Simulation summary

* HCl* → Cl* + H* on Cl-precovered Mo(110) (8.9 Cl atoms/nm²), supercell area of 1.12 nm²: harmonic transition-state theory on optB88-vdW//rev-vdW-DF2 (remark: the same calculation in rev-vdW-DF2 missed its lab check on clean surfaces' barriers; the barrier may be too high, as the path starts above the reactants' lowest state; the layer rearranges into a higher form than its reference, and a lower one may exist) log10 of the forward rate constant in s⁻¹ (200 °C) 3.7, log10 of the forward rate constant in s⁻¹ (300 °C) 5.1, log10 of the forward rate constant in s⁻¹ (400 °C) 6.1, log10 of the reaction probability per collision from the gas (300 °C, if the layer doesn't block it) -6.8
* NHNH* → 2 NH* on Rh(111): harmonic transition-state theory on optB88-vdW//rev-vdW-DF2 (remark: the same calculation in rev-vdW-DF2 missed its lab check on barriers) log10 of the forward rate constant in s⁻¹ (200 °C) 5.0, log10 of the forward rate constant in s⁻¹ (300 °C) 6.4, log10 of the forward rate constant in s⁻¹ (400 °C) 7.4, log10 of the backward rate constant in s⁻¹ (300 °C, per site at unit coverages) -8.5, log10 of the reaction probability per collision from the gas (300 °C) 0.0
* surface step N$_2$H$_4$* + O* → NH$_2$NH* + OH* on the (10$\bar{1}$1) face of ruthenium: harmonic transition-state theory on optB88-vdW//rev-vdW-DF2 (remark: the same calculation in rev-vdW-DF2 missed its lab check on barriers; the barrier may be too low, as DFT didn't follow the whole path) log10 of the forward rate constant in s⁻¹ (200 °C, per site at unit coverages) 8.0, log10 of the forward rate constant in s⁻¹ (300 °C, per site at unit coverages) 8.8, log10 of the forward rate constant in s⁻¹ (400 °C, per site at unit coverages) 9.3, log10 of the backward rate constant in s⁻¹ (300 °C, per site at unit coverages) 6.4
* reaction AlH$_3$* + CoCl$_2$* → AlH$_3$Cl* + CoCl* on the Al/Co-terminated CoAl(110) surface: harmonic transition-state theory on optB88-vdW//rev-vdW-DF2 (remark: the same calculation in rev-vdW-DF2 missed its lab check on barriers; the program warned about an electronic state; only an estimate, as no saddle converged) log10 of the forward rate constant in s⁻¹ (200 °C, per site at unit coverages) 13.0, log10 of the forward rate constant in s⁻¹ (300 °C, per site at unit coverages) 13.1, log10 of the forward rate constant in s⁻¹ (400 °C, per site at unit coverages) 13.1, log10 of the backward rate constant in s⁻¹ (300 °C, per site at unit coverages) 9.0
* reaction (MeCp)* → cyclo[C(CH2)CHCHCHCH]* + H* on Ir(211): harmonic transition-state theory on rev-vdW-DF2 (remark: this method missed its lab check on barriers) log10 of the forward rate constant in s⁻¹ (200 °C) 7.9, log10 of the forward rate constant in s⁻¹ (300 °C) 8.9, log10 of the forward rate constant in s⁻¹ (400 °C) 9.7, log10 of the backward rate constant in s⁻¹ (300 °C, per site at unit coverages) 3.8
* the reaction CH2CO* → CHCO* + H* on Ni(111): harmonic transition-state theory on RPBE//rev-vdW-DF2 log10 of the forward rate constant in s⁻¹ (200 °C) 9.4, log10 of the forward rate constant in s⁻¹ (300 °C) 10.0, log10 of the forward rate constant in s⁻¹ (400 °C) 10.5, log10 of the backward rate constant in s⁻¹ (300 °C, per site at unit coverages) 6.1, log10 of the reaction probability per collision from the gas (300 °C) -4.2
* splitting of chemisorbed CH$_3$CH(CH$_2$)NC(CH$_3$)NCH(CH$_3$)CH$_3$ into adsorbed CH$_3$CH(CH$_3$)NC(CH$_3$)NC(CH$_2$)CH$_3$ and a hydrogen adatom on Al-terminated θ-CuAl$_2$(001): harmonic transition-state theory on RPBE//rev-vdW-DF2 log10 of the forward rate constant in s⁻¹ (200 °C) 2.8, log10 of the forward rate constant in s⁻¹ (300 °C) 4.6, log10 of the forward rate constant in s⁻¹ (400 °C) 5.9, log10 of the backward rate constant in s⁻¹ (300 °C, per site at unit coverages) 10.2
* reaction Ir(acac)(CO)* → Ir(CO)* + acac* on Al/Ir-terminated IrAl(110), acac: acetylacetonate: harmonic transition-state theory on rev-vdW-DF2 (remark: this method missed its lab check on barriers; the barrier may be far too high, as the path may not begin at the reactant's lowest pose) log10 of the forward rate constant in s⁻¹ (200 °C) 5.6, log10 of the forward rate constant in s⁻¹ (300 °C) 7.2, log10 of the forward rate constant in s⁻¹ (400 °C) 8.3, log10 of the backward rate constant in s⁻¹ (300 °C, per site at unit coverages) 7.3
* SiH$_4$* → SiH$_3$* + H* on Si-terminated tetragonal MoSi$_2$(112) with 16.9 preadsorbed Si atoms/nm², supercell area of 1.24 nm²: harmonic transition-state theory on r2SCAN+rVV10//rev-vdW-DF2 (remark: the same calculation in rev-vdW-DF2 missed its lab check on clean surfaces' barriers; the surface itself rearranges; the layer rearranges into a lower form than its reference; the layer has a lower arrangement that the search missed; counts from the reactant's rearranged layer) log10 of the forward rate constant in s⁻¹ (200 °C) 7.4, log10 of the forward rate constant in s⁻¹ (300 °C) 8.1, log10 of the forward rate constant in s⁻¹ (400 °C) 8.6, log10 of the backward rate constant in s⁻¹ (300 °C, per site at unit coverages) -4.1
* surface reaction WCl$_2$* + H* → WCl* + HCl* on the Si-terminated (112) surface of tetragonal WSi$_2$: harmonic transition-state theory on r2SCAN+rVV10//rev-vdW-DF2 (remark: the same calculation in rev-vdW-DF2 missed its lab check on barriers) log10 of the forward rate constant in s⁻¹ (200 °C, per site at unit coverages) -6.8, log10 of the forward rate constant in s⁻¹ (300 °C, per site at unit coverages) -3.3, log10 of the forward rate constant in s⁻¹ (400 °C, per site at unit coverages) -0.8, log10 of the backward rate constant in s⁻¹ (300 °C, per site at unit coverages) 9.7
* the reaction Al(CH3CH(CH2)CH3)F* → Al(CH3CH(CH2)CH3)* + F* on Al/Ni-terminated NiAl(110): harmonic transition-state theory on RPBE//rev-vdW-DF2 log10 of the forward rate constant in s⁻¹ (200 °C) 6.5, log10 of the forward rate constant in s⁻¹ (300 °C) 7.6, log10 of the forward rate constant in s⁻¹ (400 °C) 8.4, log10 of the backward rate constant in s⁻¹ (300 °C, per site at unit coverages) 12.5